Computed values

We ran HSE06 hybrid DFT on the (100) face of CrV7 (I4/mmm) (6.2 Å thick) and found that its average DOS within approximately ±0.2 eV of the Fermi level is 0.973 states/eV per atom.
We ran optB88-vdW on the (110) face of AlRhIrMg (F-43m) (4.3 Å thick) and found that its average DOS within approximately ±0.2 eV of the Fermi level is 1.037 states/eV per atom.
When the (110) surface of Nb5Te4 (I4/m) (21.8 Å film) is calculated with r2SCAN meta-GGA, the average DOS within approximately ±0.2 eV of the Fermi level is 0.555 states/eV per atom.
We ran MVS on the (110) face of GaInLaCa (F-43m) (8.0 Å thick) and found that its average DOS within approximately ±0.2 eV of the Fermi level is 0.574 states/eV per atom.
We ran r2SCAN meta-GGA on Au3Pd7 (C2/m) and found that its average DOS within approximately ±0.2 eV of the Fermi level is 1.185 states/eV per atom.
When the (110) surface of FeCo2Pt5Ni2 (P2/m) (6.9 Å film) is calculated with r2SCAN meta-GGA, the average DOS within approximately ±0.2 eV of the Fermi level is 0.761 states/eV per atom, the spin polarization ratio near the Fermi energy is -58.05 % and the highest spin moment of any atom is 3.479 μ_B.
We ran r2SCAN meta-GGA on the (11-20) face of GaZr2C (R-3m) (4.9 Å thick) and found that its average DOS within approximately ±0.2 eV of the Fermi level is 0.666 states/eV per atom.
When the (110) face of Hf3Se4 (C2/m) (13.7 Å thick) is calculated with r²SCAN+SOC, the average DOS within approximately ±0.2 eV of the Fermi level is 0.456 states/eV per atom.
We ran DFT (PBEsol) on the (110) surface of CaAlSi (I41md) (13.4 Å film) and found that its average DOS within approximately ±0.2 eV of the Fermi level is 0.386 states/eV per atom.
When the (110) surface of Hf3TaRh2 (P4/mmm) (4.6 Å film) is calculated with r2SCAN meta-GGA, the average DOS within approximately ±0.2 eV of the Fermi level is 0.794 states/eV per atom.
We ran r2SCAN meta-GGA on the (110) face of PtRhW (I4mm) (11.7 Å thick) and found that its average DOS within approximately ±0.2 eV of the Fermi level is 0.860 states/eV per atom.
When the (100) face of Nb2TiB2 (P4/mbm) (12.2 Å thick) is calculated with mBEEF, the average DOS within approximately ±0.2 eV of the Fermi level is 0.766 states/eV per atom.